According to WC, trigonal TiCrRu2N4 (space group P3m1) (P = 2.5 GPa) has a density of states N(E) averaged over approximately EF ± 0.2 eV of 0.643 states/eV per atom.
According to MS2, orthorhombic Sn4C3Ge (space group Amm2) has a density of states N(E) averaged over approximately EF ± 0.2 eV of 0.103 states/eV per atom.
At the PBE level, a two-dimensional (2D) nanosheet of VSnSe4 (strained +1.5% along both in-plane axes) shows a density of states N(E) averaged over approximately EF ± 0.2 eV of 0.502 states/eV per atom, a spin polarisation near the Fermi level of 61.44 %, a largest on-site spin moment of 0.961 Bohr magnetons, an E_strained − E_unstrained of 3.622 meV per atom and an average in-plane stress (tensile positive) of 1.041 N/m.
At the PBEsol level, rhombohedral Sb (space group R-3m) (uniaxial [0001] strain of +2.4%, laterally clamped) (remark: doubtful: the k-mesh, or the interpolation on it, may be too coarse) shows a density of states N(E) averaged over approximately EF ± 0.2 eV of 0.074 states/eV per atom.
At the LDA level, monoclinic PdNi3Ge2Si2 (space group Pm) (+0.8% (100) biaxial strain) shows a density of states N(E) averaged over approximately EF ± 0.2 eV of 0.280 states/eV per atom and a mean in-plane stress σ∥ (positive = tensile) of 1.833 GPa.
According to r2SCAN, orthorhombic TlIn3SbBi3 (space group Amm2) (-1.5% (001) biaxial strain) (remark: doubtful) has a density of states N(E) averaged over approximately EF ± 0.2 eV of 0.288 states/eV per atom.
At the PBEsol level, tetragonal PbNaO2 (space group P4/mmm) shows a density of states N(E) averaged over approximately EF ± 0.2 eV of 0.179 states/eV per atom, a mean magnitude of the group velocity on the Fermi surface of 7.629 10⁵ m/s, a polycrystalline shear modulus in the Voigt-Reuss-Hill approximation of 56.19 GPa, a VRH-averaged elastic modulus E of 142.8 GPa, a single-crystal elastic constant C11 of 163.4 GPa and a single-crystal elastic constant C12 of 72.52 GPa.
At the LDA level, trigonal Bi2AuAlSe5 (space group P3m1) (remark: doubtful) shows a density of states N(E) averaged over approximately EF ± 0.2 eV of 0.170 states/eV per atom.
According to PBEsol, TlH (space group Fm-3m) has a density of states N(E) averaged over approximately EF ± 0.2 eV of 0.252 states/eV per atom and a mean magnitude of the group velocity on the Fermi surface of 11.33 10⁵ m/s.
At the PBE level, orthorhombic HfZr2TiN4 (space group Pmm2) (+0.75% uniaxial deformation along [100]) shows a density of states N(E) averaged over approximately EF ± 0.2 eV of 0.373 states/eV per atom, an E_strained − E_unstrained of 0.686 meV per atom and a stress along the uniaxial loading direction (positive for tension) of 2.542 GPa.
According to PBE, monoclinic Mo3FeN4 (space group P2/m) (+3% uniaxial deformation along [010]) has a density of states N(E) averaged over approximately EF ± 0.2 eV of 0.587 states/eV per atom, a spin polarisation near the Fermi level of 0.50 %, a largest on-site spin moment of 2.535 Bohr magnetons, an E_strained − E_unstrained of 10.15 meV per atom and a stress along the uniaxial loading direction (positive for tension) of 11.04 GPa.
According to LDA, orthorhombic Ti3SiO4 (space group Imm2) has a density of states N(E) averaged over approximately EF ± 0.2 eV of 0.367 states/eV per atom.
At the LDA level, NiAs-type RhBi shows a density of states N(E) averaged over approximately EF ± 0.2 eV of 0.588 states/eV per atom and a mean magnitude of the group velocity on the Fermi surface of 6.444 10⁵ m/s.
According to PBE, monoclinic HfTiV2Si4 (space group Pm) (+4.5% shear, axes [100] and [010]) has a density of states N(E) averaged over approximately EF ± 0.2 eV of 0.641 states/eV per atom.
At the PBEsol level, hexagonal MnB2 (space group P6/mmm) (lattice parameters set to TiB2 values) shows a density of states N(E) averaged over approximately EF ± 0.2 eV of 0.561 states/eV per atom, a mean magnitude of the group velocity on the Fermi surface of 3.239 10⁵ m/s, a spin polarisation near the Fermi level of 10.92 % and a largest on-site spin moment of 2.209 Bohr magnetons. As measured, unstrained MnB2 (P6/mmm) has an ordered moment of 2.6 μB (for Mn, 77 K).
At the PBEsol level, monoclinic Pd3Fe (space group C2/m) shows a density of states N(E) averaged over approximately EF ± 0.2 eV of 0.941 states/eV per atom, a mean magnitude of the group velocity on the Fermi surface of 3.339 10⁵ m/s, a spin polarisation near the Fermi level of -59.73 % and a largest on-site spin moment of 3.133 Bohr magnetons. Measurements on Pd3Fe (Cu3Au type, Pm-3m) find an ordered moment of 2.73 μB (for Fe, 300 K, neutron diffraction and magnetization).
According to PBEsol+SOC, Cd4S2SeTe (space group Pmmm) has a density of states N(E) averaged over approximately EF ± 0.2 eV of 0.171 states/eV per atom.
According to PW91, trigonal GePbCSn (space group P3m1) has a density of states N(E) averaged over approximately EF ± 0.2 eV of 0.551 states/eV per atom and a mean magnitude of the group velocity on the Fermi surface of 6.083 10⁵ m/s.
At the PBEsol level, tetragonal Sr2FeNbO6 (space group P4/mmm) shows a density of states N(E) averaged over approximately EF ± 0.2 eV of 0.273 states/eV per atom, a spin polarisation near the Fermi level of -41.69 % and a largest on-site spin moment of 3.273 Bohr magnetons.
At the vdW-DF level, trigonal NbZrN2 (space group P3m1) (+0.75% shear, axes [0001] and [1-100]) shows a density of states N(E) averaged over approximately EF ± 0.2 eV of 0.738 states/eV per atom, a mean magnitude of the group velocity on the Fermi surface of 2.770 10⁵ m/s, an E_strained − E_unstrained of 0.095 meV per atom and a stress in shear of 0.285 GPa.
According to PW91, hexagonal TiGe (space group P63/mmc) has a density of states N(E) averaged over approximately EF ± 0.2 eV of 0.313 states/eV per atom and a mean magnitude of the group velocity on the Fermi surface of 3.123 10⁵ m/s.
According to WC, tetragonal NbTaC2 (space group P4/mmm) has a density of states N(E) averaged over approximately EF ± 0.2 eV of 0.331 states/eV per atom and a mean magnitude of the group velocity on the Fermi surface of 8.596 10⁵ m/s.
According to WC, orthorhombic ReMoO6 (space group Pmm2) has a density of states N(E) averaged over approximately EF ± 0.2 eV of 0.160 states/eV per atom.
At the WC level, rocksalt LaP (space group Fm-3m) (remark: doubtful) shows a density of states N(E) averaged over approximately EF ± 0.2 eV of 0.099 states/eV per atom.
At the WC level, orthorhombic Mn2SnS4 (space group Cmmm) (+1.2% (001) biaxial strain) (remark: doubtful) shows a density of states N(E) averaged over approximately EF ± 0.2 eV of 0.069 states/eV per atom.
At the LDA level, cubic Pb3NBi (space group Pm-3m) (remark: doubtful) shows a density of states N(E) averaged over approximately EF ± 0.2 eV of 0.505 states/eV per atom.
According to PBE, Cr2HfZrN4 (space group Cmmm) (-1.5% biaxial strain in the (001) plane) has a density of states N(E) averaged over approximately EF ± 0.2 eV of 0.353 states/eV per atom, a spin polarisation near the Fermi level of 15.86 %, a largest on-site spin moment of 2.699 Bohr magnetons, an E_strained − E_unstrained of 8.191 meV per atom and a mean in-plane stress σ∥ (positive = tensile) of -8.119 GPa.
According to PBE+D3(BJ), InGaAsSb (space group P3m1) (+1.6% biaxial strain in the (10-10) plane) has a density of states N(E) averaged over approximately EF ± 0.2 eV of 0.102 states/eV per atom.
According to PBE, rhombohedral Sc5N4P (space group R-3m) (+4.5% (11-20) biaxial strain) has a density of states N(E) averaged over approximately EF ± 0.2 eV of 0.174 states/eV per atom, an E_strained − E_unstrained of 48.31 meV per atom and a mean in-plane stress σ∥ (positive = tensile) of 13.12 GPa.
According to PBE, a two-dimensional (2D) nanosheet of NbO2 has a density of states N(E) averaged over approximately EF ± 0.2 eV of 0.773 states/eV per atom.
According to PBE, trigonal Zr2NbN3 (space group P-3m1) has a density of states N(E) averaged over approximately EF ± 0.2 eV of 0.359 states/eV per atom.
At the rev-vdW-DF2 level, rhombohedral GeBiGaS4 (space group R3m) (lattice parameters set to GeBiSbS4 values) (remark: doubtful) shows a density of states N(E) averaged over approximately EF ± 0.2 eV of 0.102 states/eV per atom.